{"formula": "Ca3Pd2Ag4", "sg": "No. 12", "xc": "r2SCAN meta-GGA", "permittivity at 633 nm (ε1)": -7.9, "permittivity at 633 nm (ε2)": 7.6}
{"formula": "CaMn4O6", "sg": "P21", "xc": "r2SCAN+U", "volume [Å³ per atom]": 11}
{"formula": "SrLaIn6", "sg": "No. 123", "xc": "r2SCAN meta-GGA", "elastic constant (C11) [GPa]": 74.2, "elastic constant (C12) [GPa]": 31.2, "elastic constant (C13) [GPa]": 29.8, "elastic constant (C33) [GPa]": 75.8, "elastic constant (C44) [GPa]": 30.3, "elastic constant (C66) [GPa]": 29.4}
{"formula": "Tl3CeNp3S8", "sg": "R-3m", "xc": "r2SCAN+rVV10", "magnetisation [T]": 0.33, "spin polarisation at Fermi level [%]": 100}
{"formula": "MgNiRhZn", "sg": "F-43m", "xc": "r2SCAN meta-GGA", "states at the Fermi level per eV per atom of its element (Ni 3d)": 0.67, "states at the Fermi level per eV per atom of its element (Rh 4d)": 0.55, "states at the Fermi level per eV per atom of its element (Zn 3d)": 0.012}
{"formula": "Na3Tl3HgCl8", "sg": "R-3m", "xc": "r2SCAN+rVV10", "mean Bader basin volume (Na) [Å³]": 9.2, "mean Bader basin volume (Tl) [Å³]": 31.2, "mean Bader basin volume (Hg) [Å³]": 19.9, "mean Bader basin volume (Cl) [Å³]": 32.4}
{"formula": "Na3Sc2InS6", "sg": "No. 12", "xc": "r2SCAN meta-GGA", "electron effective mass [electron masses]": 0.80}
{"formula": "Na2Ga2O3", "sg": "No. 12", "xc": "r2SCAN meta-GGA", "electron density of states mass [m_e]": 0.35, "effective density of conduction states at 300 K [per cm³]": 5.2e+18, "distance to the next conduction band [eV]": 1.83, "hole mass [m_e]": 1.7, "hole density of states mass [m_e]": 7.6, "effective density of valence states at 300 K [per cm³]": 5.3e+20}
{"formula": "SmRhIn", "sg": "No. 189", "xc": "r2SCAN meta-GGA", "states at the Fermi level [per eV per atom]": 0.65}
{"formula": "HfZrIr4Zn2", "sg": "No. 123", "xc": "r2SCAN meta-GGA", "electrons per atom (filled shells, Zn 3d)": 10, "band centre from the Fermi level (filled shells, Zn 3d) [eV]": -7.49}
{"formula": "Na2HfTe3O12", "sg": "No. 166", "xc": "r2SCAN meta-GGA", "nearest neighbours (Te–O) [Å]": 1.88, "nearest neighbours (Hf–O) [Å]": 2.06, "nearest neighbours (Na–O) [Å]": 2.58}
{"formula": "LiCaTiF6", "sg": "Cc", "xc": "r2SCAN+U", "magnetic moment [μB per atom]": 0.1}
{"formula": "La3Ni2Ga3", "sg": "No. 189", "xc": "r2SCAN meta-GGA", "resistivity times mean free path along worst axis [×10⁻¹⁶ Ω m²]": 30.8}
{"formula": "YAu4Ga2Al", "sg": "R-3m", "xc": "r2SCAN meta-GGA", "states at Fermi level with spin-orbit coupling [per eV per atom]": 0.33}
{"formula": "Mn2SnS4", "sg": "No. 65", "xc": "r2SCAN meta-GGA", "sizes of spin moments (with spin-orbit coupling, Mn) [μB]": 4.32}
{"formula": "Ba3Pt2Au3", "sg": "Cmcm", "xc": "r2SCAN meta-GGA", "interband ε2 (3 eV)": 10, "interband ε2 (5 eV)": 4.5}
{"formula": "Bi3SiO7", "sg": "No. 173", "xc": "r2SCAN meta-GGA", "plasma frequency [eV]": 0.67, "rms Fermi velocity [×10⁵ m/s]": 1.12, "resistivity times mean free path [×10⁻¹⁶ Ω m²]": 136, "lowest plasma frequency [eV]": 0.44, "highest plasma frequency [eV]": 0.76, "resistivity times mean free path along best axis [×10⁻¹⁶ Ω m²]": 115}
{"formula": "CaCuNpSe3", "sg": "Cmcm", "xc": "r2SCAN meta-GGA", "energy above hull [meV/atom]": 25, "cohesive energy [eV/atom]": 4.59, "density [g/cm³]": 6.56, "formation energy with spin-orbit coupling [eV/atom]": -1.573}
{"formula": "SrAcOsO6", "sg": "No. 163", "xc": "r2SCAN meta-GGA", "states at Fermi level with spin-orbit coupling [per eV per atom]": 0.45}
{"formula": "K2SrNb6F18", "sg": "No. 148", "xc": "r2SCAN + spin-orbit coupling", "valence spin splitting [meV]": 0.00, "valence spin splitting coefficient α [eV Å]": 0.00, "conduction spin splitting [meV]": 0.00, "conduction spin splitting coefficient α [eV Å]": 0.00}
{"formula": "K4ZnCl6", "sg": "No. 167", "xc": "r2SCAN+rVV10", "volume [Å³ per atom]": 27}
{"formula": "CsLaPdO3", "sg": "No. 12", "xc": "HSE06 hybrid DFT", "calculated least direct gap [eV]": 2.53, "calculated band gap with spin-orbit coupling [eV]": 2.12}
{"formula": "La3FeAl3Ge2", "sg": "No. 189", "xc": "r2SCAN meta-GGA", "log moment slope with log volume": 0.78, "hydrostatic bulk modulus [GPa]": 69.5}
{"formula": "V5ZnAl4", "sg": "No. 123", "xc": "r2SCAN meta-GGA", "volume [Å³ per atom]": 14}